Computed values

With r²SCAN+D3(BJ), we obtain for a neutral Ta-on-Ti antisite defect (TaTi) in rhombohedral TiTaNb<sub>2</sub>C<sub>3</sub> (No. 160) (28-atom cell, chemical potentials of the pure elements) a formation energy of 0.37 eV.
With PBEsol, we obtain for the (11-20) face of rhombohedral Ni<sub>2</sub>CuAl<sub>5</sub> (No. 160) (5.6 Å slab) (remark: doubtful) a N(E) within ~0.2 eV of E<sub>F</sub> of 0.522 states/eV per atom.
Calculations on a Co-on-Cu substitution (CoCu) in tetragonal Pt<sub>2</sub>CuAl (No. 123) (site fraction 1/8) with PBEsol yield a N(E) within ~0.4 eV of E<sub>F</sub> of 0.351 states/eV per atom, a spin polarization around the Fermi energy of -31.36 %, a net spin magnetization integrated over the cell of 1.502 Bohr magnetons and a largest on-site spin moment of 1.460 Bohr magnetons.
With r2SCAN, we obtain for a (11-20) thin film of SrPdSb (about 9 Å thick, orientation given in the ordered crystal's axes, with phosphorus in place of the outermost antimony) a N(E) within ~0.2 eV of E<sub>F</sub> of 0.758 states/eV per atom.